Simulation summary

Task: estimate the r2SCAN, with independent particles result for Sc3TaN4 in Cmmm.
Answer: k_film(365 nm) 0.71 and n_film(365 nm) 2.31

Q: What does r2SCAN+rVV10 give for Li2CeP2 in P-3m1?
A: The mean atomic volume is 19.7 Å³/atom.

Q: What does Boltzmann equation in the hybrid HSE06 give for Cu2CdZn3Ga2S8 in P1?
A: The coherence fraction κC/κL at 300 K (HSE06, BTE) is 2.14 %, the HSE06 anisotropy ratio (max/min) of the lattice thermal conductivity at 300 K is 1.13, the smallest principal value of the lattice thermal conductivity tensor at 300 K (HSE06) is 7.71 W/(m·K), the mean phonon Γ/ω (HSE06, 300 K) is 2.8 % and the orientationally averaged κph at T = 300 K from the BTE with HSE06 force constants is 8.25 W/(m·K).

Q: What does DFT (r2SCAN) give for Nb3In in Pm-3n?
A: The signed spin polarisation of the current (majority +, minority −) is 0.00 %, the smallest principal value of the plasma frequency tensor is 4.13 eV, the maximum directional plasma frequency ωp,max is 4.13 eV, the ρλ is 8.7 10⁻¹⁶ Ω m², the resistivity–mean free path product along the most favorable axis is 8.7 10⁻¹⁶ Ω m² and the ρλ along the worst axis is 8.7 10⁻¹⁶ Ω m².